First-principles data

2H-SnS2, ε_[1-100] = -2%, uniaxial
functional: PET-OMAD-S+D3(BJ) (machine-learned potential)
energy relative to the unstrained cell: 2.846 meV/atom
uniaxial stress, positive in tension: -2.176 GPa

ScBaGeF (#129)
functional: HSE06
energy of formation: -1.98 eV per atom

CsRb3Se2 (P-4m2)
functional: PBEsol
bulk modulus: 15 GPa

ordered Mg0.5Hg0.25Zn0.25Se (#156)
functional: DD-PBE0
computed smallest direct gap: 1.643 eV

Mg2SrH6 (#162)
functional: PBEsol
bulk modulus: 38 GPa

ordered Ga0.5Al0.5P0.5Sb0.5 (#26)
functional: HSE06
energy of formation: -0.38 eV per atom

Ni2AuW (#119)
functional: r²SCAN
energy of formation: 0.24 eV per atom

CaTl2I4 (C2/m)
functional: HSE06
computed band gap: 3.15 eV